Computed values

SiO2(101) (α-cristobalite, 4.9 single silanols/nm²), band of the antisymmetric C-H stretch of CH3 bonded to Si (6 modes per cell) at the reacting site before the step O-SiMe3* + SiH2Cl2 → O-SiH2Cl* + SiMe3Cl (earlier: SiMe3(NMe2) binds at O-H and loses NMe2 as HNMe2), 1.6 nm² supercell; GGA-PBEsol (remark: not checked against measurements; rough, from few k-points); per-cell infrared absorption intensity summed over x and y in the surface plane 15 km/mol